Calculations on NaMg(SO4)F in C2/c with r²SCAN yield a nearest neighbours (S–O) of 1.48 Å, a nearest neighbours (Mg–F) of 1.89 Å and a nearest neighbours (Na–F) of 2.15 Å. With r²SCAN, we obtain for Zr2N in P42/mnm a nearest neighbours (Zr–N) of 2.27 Å. Calculations on SrGa2S4 (strontium thiogallate) in Cccm with r²SCAN yield a nearest neighbours (Ga–S) of 2.26 Å and a nearest neighbours (Sr–S) of 3.12 Å. Calculations on tetragonal tantalum oxyphosphate with r²SCAN yield a nearest neighbours (P–O) of 1.53 Å and a nearest neighbours (Ta–O) of 1.81 Å. With r²SCAN, we obtain for La3Ni2B2N3 in I4/mmm a nearest neighbours (B–N) of 1.45 Å, a nearest neighbours (Ni–B) of 2.12 Å and a nearest neighbours (La–N) of 2.54 Å. Calculations on Ba2As2O5 in P21/c with r²SCAN yield a nearest neighbours (As–O) of 1.75 Å and a nearest neighbours (Ba–O) of 2.66 Å. Calculations on Sr2YFe2AlO7 in Ima2 with r2SCAN+U yield a nearest neighbours (Al–O) of 1.74 Å, a nearest neighbours (Fe–O) of 1.95 Å, a nearest neighbours (Y–O) of 2.25 Å and a nearest neighbours (Sr–O) of 2.43 Å. Calculations on Sr6Te5Se in C2/m with r2SCAN+rVV10 yield a nearest neighbours (Sr–Se) of 3.20 Å and a nearest neighbours (Sr–Te) of 3.29 Å. With r2SCAN+rVV10, we obtain for GeSi2As3 in C2/m a nearest neighbours (Si–Si) of 2.33 Å, a nearest neighbours (Si–As) of 2.37 Å and a nearest neighbours (Ge–Ge) of 2.44 Å. With r2SCAN+U, we obtain for LaV(PO4)2 in C2 a nearest neighbours (P–O) of 1.51 Å, a nearest neighbours (V–O) of 1.92 Å and a nearest neighbours (La–O) of 2.47 Å. Calculations on BiFeIn2O6 in R3 with r2SCAN+U yield a nearest neighbours (Fe–O) of 2.03 Å, a nearest neighbours (In–O) of 2.12 Å and a nearest neighbours (Bi–O) of 2.27 Å. With r2SCAN+U, we obtain for Mn2Si(P2O7)2 in C2/c a nearest neighbours (P–O) of 1.48 Å, a nearest neighbours (Si–O) of 1.60 Å and a nearest neighbours (Mn–O) of 2.08 Å.